monoclinic BaTiO$_{3}$ [Pm], substitutional germanium impurity at the oxygen site (next to 1 Ti), 1/18 substitution by GGA-PBEsol => lattice constant a 4.441 Å, lattice constant b 3.872 Å, lattice constant c 4.073 Å, mean distance from the doped site to its nearest neighbour 2.393 Å, change in volume per atom 10.64 %
trigonal NbGe$_{2}$ [P3$_{2}$12], substitutional cadmium impurity at the germanium site, 1/18 substitution by r²SCAN => lattice constant a 4.997 Å, lattice constant c 6.823 Å, mean distance from the doped site to its 10 nearest neighbours 2.850 Å, change in volume per atom 1.318 %
monoclinic ordered Cd$_{0.5}$Zn$_{0.5}$S$_{0.5}$Se$_{0.5}$ [Pm], substitutional bismuth impurity at the sulfur site (site 1 of 4), with 12.5% bismuth by r²SCAN => lattice constant a 7.062 Å, lattice constant b 4.070 Å, lattice constant c 13.70 Å, mean distance from the doped site to its 4 nearest neighbours 2.730 Å, change in volume per atom 2.614 %
monoclinic Y$_{3}$Ag$_{2}$Si$_{4}$ [C2/m], substitutional aluminum impurity at the silicon site (next to 2 Ag and 1 Si), 1/12 substitution by r²SCAN => lattice constant a 10.77 Å, lattice constant b 4.243 Å, lattice constant c 8.257 Å, mean distance from the doped site to its 3 nearest neighbours 2.464 Å, change in volume per atom 0.783 %
SrIn5 [F-43m] by r²SCAN => lattice constant a 8.823 Å
tetragonal Ti$_{2}$Ag [I4/mmm], substitutional sodium impurity at the silver site, with 11.1% sodium by r²SCAN => lattice constant a 2.914 Å, lattice constant c 12.20 Å, mean distance from the doped site to its 12 nearest neighbours 2.965 Å, change in volume per atom 1.163 %
rhombohedral ordered Ga$_{0.8}$Al$_{0.2}$P$_{0.2}$Sb$_{0.8}$ [R3m], substitutional cadmium impurity at the gallium site (site 3 of 4), 1/12 substitution by r²SCAN => lattice constant a 4.256 Å, lattice constant c 52.55 Å, mean distance from the doped site to its 4 nearest neighbours 2.741 Å, change in volume per atom 1.020 %
tetragonal Ag$_{2}$CuSnTe$_{4}$ [I$\bar{4}$2m] by GGA-PBEsol => lattice constant a 6.103 Å, lattice constant c 12.84 Å, density 6.307 g/cm³, mean distance to the nearest neighbour 2.615 Å, shortest distance between two atoms 2.537 Å
trigonal W$_{2}$MoAl$_{3}$N$_{6}$ [P3m1] by r²SCAN => lattice constant a 3.012 Å, lattice constant c 17.00 Å
infinite-layer SrCuO$_{2}$, substitutional silicon impurity at the copper site, with 25% silicon by r²SCAN => lattice constant a 3.942 Å, lattice constant c 3.642 Å, mean distance from the doped site to its 4 nearest neighbours 1.618 Å, change in volume per atom 7.517 %
ZnTe [F-43m], Hf substituting for Zn, 25% Hf by r²SCAN => lattice constant a 6.260 Å, mean distance from the doped site to its 4 nearest neighbours 2.803 Å, change in volume per atom 7.361 %
full-Heusler ScNi$_{2}$In, substitutional lutetium impurity at the scandium site, 1/8 substitution by r²SCAN => lattice constant a 6.240 Å, mean distance from the doped site to its 8 nearest neighbours 2.744 Å, change in volume per atom 0.862 %
orthorhombic NbCoAl [Pnma] by r²SCAN => lattice constant a 6.124 Å, lattice constant b 3.873 Å, lattice constant c 7.250 Å, density 6.908 g/cm³, mean distance to the nearest neighbour 2.425 Å, shortest distance between two atoms 2.424 Å
tetragonal Ti$_{4}$MnIr [P4/mmm], substitutional ruthenium impurity at the iridium site, 1/4 substitution by r²SCAN => lattice constant a 3.055 Å, lattice constant c 9.622 Å, mean distance from the doped site to its 8 nearest neighbours 2.655 Å, change in volume per atom -0.028 %
rhombohedral RuPtAl$_{4}$ [R$\bar{3}$m], substitutional mercury impurity at the aluminum site (4-fold site), 1/16 substitution by r²SCAN => lattice constant a 4.154 Å, lattice constant c 20.72 Å, mean distance from the doped site to its 4 nearest neighbours 2.669 Å, change in volume per atom 2.069 %
tetragonal ZrAl$_{2}$Si [I4/mmm], substitutional cadmium impurity at the aluminum site, 1/18 substitution by r²SCAN => lattice constant a 3.847 Å, lattice constant c 9.080 Å, mean distance from the doped site to its 12 nearest neighbours 2.924 Å, change in volume per atom 1.004 %
monoclinic Fe$_{5}$Al$_{6}$ [C2/m], substitutional chromium impurity at the iron site (8-fold site), 1/15 substitution by GGA-PBEsol => lattice constant a 7.041 Å, lattice constant b 11.95 Å, lattice constant c 4.008 Å, mean distance from the doped site to its 8 nearest neighbours 2.545 Å, change in volume per atom 0.619 %
MgSc3N [P1] by r²SCAN => lattice constant a 3.216 Å, lattice constant b 5.595 Å, lattice constant c 10.72 Å
cubic Zr$_{6}$AuSn [Pm$\bar{3}$] by r²SCAN => lattice constant a 5.562 Å
rhombohedral VTiCN [R3m] by r²SCAN => lattice constant a 2.967 Å, lattice constant c 29.06 Å
hexagonal BaAuGe [P6$_{3}$/mmc] by r²SCAN => lattice constant a 4.470 Å, lattice constant c 9.780 Å
orthorhombic BaLa$_{2}$O$_{4}$ [Cmcm] by r²SCAN => lattice constant a 3.632 Å, lattice constant b 12.04 Å, lattice constant c 11.79 Å
tetragonal Zr$_{4}$GaSb [P4/mcc] by r²SCAN => lattice constant a 6.766 Å, lattice constant c 5.650 Å
monoclinic YSeO$_{3}$F [P2$_{1}$/m], substitutional arsenic impurity at the oxygen site (3-fold site), with 16.7% arsenic by r²SCAN => lattice constant a 4.291 Å, lattice constant b 8.564 Å, lattice constant c 6.467 Å, mean distance from the doped site to its nearest neighbour 2.419 Å, change in volume per atom 17.22 %